Simulation summary

formula & case & method & remark & result \\
\hline
amorphous InGaO_x (In/Ga = 3/1) & In atom (bonded to 5 O; to 6 O without the defect; 3.22 Å from the defect) at interstitial H (charge -1; as H on metal; nearest metals In at 1.8 Å, In at 1.9 Å, Ga at 3.1 Å, In at 3.2 Å and In at 3.4 Å) & HSE06 on r²SCAN geometries & such values missed their lab check, which had only other elements; a learned potential made the glass; usually not the lowest form at this charge; includes a lasting rearrangement of the glass; the sign means little, as η is near 1 & quadrupole coupling C_Q of ¹¹⁵In -177 MHz \\
amorphous oxide with a metal composition of In:Ga:Zn = 4:1:1 & In atom (bonded to 5 O; 2.45 Å from the defect) at interstitial H (charge -1; as a hydroxyl; nearest metals In at 2.4 Å, In at 2.4 Å, In at 2.5 Å, In at 2.9 Å and Ga at 3.0 Å) & HSE06 on r²SCAN geometries & such values missed their lab check, which had only other elements; a learned potential made the glass; metals trap two of the electrons, and in HSE06 such forms are almost never as stable as charge +1; includes a lasting rearrangement of the glass & quadrupole coupling C_Q of ¹¹⁵In 272 MHz \\
low-density a-InGaZnO4 model with ρ = 4.75 g·cm⁻³ & In atom (bonded to 5 O at 2.08 to 2.25 Å), melt-quench model no. 4, without defects & r²SCAN with semicore states & such values missed their lab check, which had only other elements; a learned potential made the glass & quadrupole coupling C_Q of ¹¹⁵In -194 MHz \\
amorphous oxide with a metal composition of In:Ga:Zn = 4:2:3 & In atom (bonded to 5 O; 3.93 Å from the defect) at an O vacancy holding one H (charge -1; as H on metal; the missing O was bonded to 1 In, 1 Ga and 2 Zn; nearest metals Ga at 1.7 Å, Zn at 2.1 Å, In at 2.5 Å, Zn at 2.9 Å and Zn at 3.5 Å) & LAK on r²SCAN geometries & such values missed their lab check, which had only other elements; a learned potential made the glass; it may ionize in a larger cell; metals trap two of the electrons, and in HSE06 such forms are almost never as stable as charge +1 & quadrupole coupling C_Q of ¹¹⁵In 254 MHz \\
amorphous In-Ga-Zn oxide (In:Ga:Zn = 10:1:1) & In atom (bonded to 5 O; 3.96 Å from the defect) at an O vacancy (charge +2; the missing O was bonded to 2 In, 1 Ga and 1 Zn; nearest metals Zn at 1.9 Å, In at 2.3 Å, In at 2.5 Å, Ga at 2.5 Å and Ga at 3.6 Å) & LAK on r²SCAN geometries & such values missed their lab check, which had only other elements; a learned potential made the glass & quadrupole coupling C_Q of ¹¹⁵In 241 MHz \\
amorphous oxide with a metal composition of In:Ga:Zn = 2:1:1 & In atom (bonded to 4 O; to 6 O without the defect; 3.24 Å from the defect) at interstitial H (charge -1; as a hydroxyl; nearest metals Ga at 2.5 Å, Ga at 2.6 Å, In at 2.7 Å, In at 2.7 Å and In at 2.8 Å) & DFT (r2SCAN) & such values missed their lab check, which had only other elements; a learned potential made the glass; metals trap two of the electrons, and in HSE06 such forms are almost never as stable as charge +1; includes a lasting rearrangement of the glass; the sign means little, as η is near 1 & quadrupole coupling C_Q of ¹¹⁵In -99 MHz; field-gradient asymmetry η 0.98 \\
amorphous oxide with a metal composition of In:Ga:Zn = 1:2:1 & In atom (bonded to 5 O and 1 H; to 5 O without the defect; 1.97 Å from the defect) at an O vacancy holding one H (charge -1; as H on metal; the missing O was bonded to 1 In, 2 Ga and 1 Zn; nearest metals Zn at 1.8 Å, In at 2.2 Å, Ga at 2.4 Å, Ga at 3.1 Å and Zn at 3.4 Å) & HSE06 on r²SCAN geometries & such values missed their lab check, which had only other elements; a learned potential made the glass; it may ionize in a larger cell; metals trap two of the electrons, and in HSE06 such forms are almost never as stable as charge +1 & quadrupole coupling C_Q of ¹¹⁵In 219 MHz \\
amorphous InZnO_x (In/Zn = 1/1) & In atom (bonded to 4 O at 2.07 to 2.11 Å), melt-quench model no. 2, without defects & HSE06 on r²SCAN geometries & such values missed their lab check, which had only other elements; a learned potential made the glass & quadrupole coupling C_Q of ¹¹⁵In 249 MHz \\
amorphous oxide with a metal composition of In:Ga:Zn = 2:2:1 & In atom (bonded to 6 O; to 5 O without the defect; 2.57 Å from the defect) at interstitial H (charge -1; as a hydroxyl; nearest metals Ga at 2.4 Å, In at 2.6 Å, In at 2.7 Å, In at 3.2 Å and In at 3.2 Å) & HSE06 on r²SCAN geometries & such values missed their lab check, which had only other elements; a learned potential made the glass; metals trap two of the electrons, and in HSE06 such forms are almost never as stable as charge +1; includes a lasting rearrangement of the glass & quadrupole coupling C_Q of ¹¹⁵In 261 MHz \\
amorphous oxide with a metal composition of In:Ga:Zn = 2:3:1 & In atom (bonded to 5 O at 2.01 to 2.32 Å), melt-quench model no. 1, without defects & LAK on r²SCAN geometries & such values missed their lab check, which had only other elements; a learned potential made the glass & quadrupole coupling C_Q of ¹¹⁵In -226 MHz \\
amorphous oxide with a metal composition of In:Ga:Zn = 3:1:2 & In atom (bonded to 5 O at 2.06 to 2.23 Å), melt-quench model no. 3, without defects & HSE06 on r²SCAN geometries & such values missed their lab check, which had only other elements; a learned potential made the glass & quadrupole coupling C_Q of ¹¹⁵In 202 MHz \\
amorphous oxide with a metal composition of In:Ga:Zn = 5:1:6 & In atom (bonded to 5 O; 3.65 Å from the defect) at an O vacancy (charge 0; the missing O was bonded to 1 In, 1 Ga and 2 Zn; nearest metals Ga at 1.7 Å, In at 1.8 Å, Zn at 1.9 Å, Zn at 2.8 Å and Zn at 2.9 Å) & LAK on r²SCAN geometries & such values missed their lab check, which had only other elements; a learned potential made the glass & quadrupole coupling C_Q of ¹¹⁵In 217 MHz \\
amorphous InZnO_x (In/Zn = 2/1) & In atom (bonded to 5 O; 3.04 Å from the defect) at interstitial H (charge +1; as a hydroxyl; nearest metals In at 2.6 Å, In at 2.6 Å, Zn at 2.7 Å, Zn at 2.8 Å and Zn at 3.0 Å) & DFT (r2SCAN) & such values missed their lab check, which had only other elements; a learned potential made the glass; includes a lasting rearrangement of the glass & quadrupole coupling C_Q of ¹¹⁵In -397 MHz; field-gradient asymmetry η 0.52 \\
amorphous In-Ga-Zn oxide (In:Ga:Zn = 3:1:1) & In atom (bonded to 6 O; 3.94 Å from the defect) at interstitial H (charge -1; as a hydroxyl; nearest metals Ga at 2.4 Å, Zn at 2.7 Å, Ga at 2.8 Å, Zn at 2.8 Å and Zn at 3.0 Å) & HSE06 on r²SCAN geometries & such values missed their lab check, which had only other elements; a learned potential made the glass; it may ionize in a larger cell; metals trap two of the electrons, and in HSE06 such forms are almost never as stable as charge +1; includes a lasting rearrangement of the glass & quadrupole coupling C_Q of ¹¹⁵In 128 MHz \\